Simulation summary

PBEsol on r2SCAN geometries predicts that Pt on Ru's site in amorphous Ru72B28 (mean over sites) (remark: not checked against measurements; a learned potential made the glass; sites were chosen for an easy hop of the host's atom) has a ΔE‡ for the hop into a neighboring Ru vacancy of 0.57 eV. RPBE//rev-vdW-DF2 predicts that Ir(MeCp)(cod) adsorbed on Ir(100) (cod: 1,5-cyclooctadiene) (remark: the same calculation in rev-vdW-DF2 missed its lab check) has an adsorption energy, with more negative values meaning stronger binding of 0.10 eV and an energy of formation from Ir(s), CH$_{4}$(g) and H$_{2}$(g) of 16.95 eV.